ordered Sn₀.₅Ge₀.₅S in No. 6 / mBEEF / electron effective mass m* 0.32 mₑ